Q: What does r2SCAN give for Os2K3O8 (#12)?
A: The mean atomic volume is 17 Å³/atom.

Task: estimate the r²SCAN+rVV10 result for SnNiLa (#62).
Answer: shear modulus G 35 GPa and modulus of elasticity in tension 90 GPa

Q: What does the study of a defect (r²SCAN+rVV10, against HSE06's band edges) give for F_i in BiAl2P (#122)?
A: The defect formation energy at mid-gap under the most favorable growth conditions is 1.41 eV and the interstitial formation energy at mid-gap (elemental reference) is -3.80 eV.

Q: What does RPBE give for the (120) surface of Pt2MoSi3 (#26) (slab: large)?
A: The CO adsorption energy (RPBE) is -1.472 eV.

Q: What does HSE06 give for FeO (iron(II) oxide) (#15)?
A: The calculated E_gap is 2.3 eV.

Q: What does r2SCAN give for CrMoNb2 (#71)?
A: The shear modulus G is 68 GPa and the modulus of elasticity in tension is 177 GPa.

Task: estimate the r2SCAN result for Ga5Co6Fe (#65).
Answer: energy cost of the most favourable interchange of two atoms of different species 0.02 eV

Task: estimate the r2SCAN result for TbAgGa2 (Cmcm) (remark: 4f moments left out).
Answer: net spin moment 0.0 μ_B/atom

Task: estimate the r²SCAN+rVV10 result for NdSI (R-3m).
Answer: bulk modulus K 25 GPa

Q: What does r²SCAN+rVV10 give for Cu2RbSb2 (#12)?
A: The mean atomic volume is 25 Å³/atom.

Task: estimate the HSE06 result for RuBiTe (#14).
Answer: calculated direct band gap 1.04 eV and calculated band gap including spin-orbit coupling 0.76 eV

Task: estimate the r2SCAN result for Pt7Ag4 (C2/m).
Answer: shear modulus G 55 GPa and modulus of elasticity in tension 150 GPa

Q: What does r2SCAN give for the (221) surface of Sn4Pd8DyLi3 (#221)?
A: The specific surface energy is 1.0 J/m2.

Q: What does RPBE give for the (031) surface of CoNd2La (#62) (slab: large)?
A: The RPBE adsorption energy of C is 1.18 eV, the RPBE adsorption energy of O is -2.78 eV and the DFT-RPBE ΔΔE_ads(C − O) is 3.963 eV.

Task: estimate the r2SCAN result for the (100) surface of garnet-type In2Ca3Ge3O12.
Answer: specific surface energy 1.6 J/m2

Q: What does r2SCAN give for B_i in ilmenite-type lithium niobate (remark: with the framework broken)?
A: The E_b of one added B atom is -0.88 eV.

Task: estimate the r2SCAN result for Rh4La2Sb3 (#64).
Answer: density ρ 9.43 g/cm3, formation energy ΔE_cp relative to the most competing phases 44 meV per atom, cohesion energy 5.01 eV atom⁻¹ and total density of states (TDOS) at E_F 0.62 per eV per atom

Q: What does r²SCAN+U give for MoSnF5 (#15)?
A: The enthalpy of formation is -2.6 eV atom⁻¹.

Q: What does r2SCAN give for Mn6N (#12)?
A: The mean atomic volume is 13 Å³/atom.

Task: estimate the HSE06 result for AuLiI4 (#14).
Answer: calculated E_gap 1.2 eV

Q: What does r2SCAN give for ThRh3As2 (C2/m)?
A: The density ρ is 11.03 g/cm3, the formation energy ΔE_cp relative to the most competing phases is -22 meV per atom, the cohesion energy is 5.62 eV atom⁻¹ and the total density of states (TDOS) at E_F is 0.52 per eV per atom.

Q: What does r²SCAN+rVV10 give for the (110) surface of Ba2Sb2O7 (#74)?
A: The specific surface energy is 1.1 J/m2.

Task: estimate the r²SCANh result for Al15InSi8Se8 (#5).
Answer: enthalpy of formation -0.4 eV atom⁻¹

Q: What does r2SCAN give for the (110) surface of Sc4LiO5 (#87)?
A: The specific surface energy is 1.4 J/m2.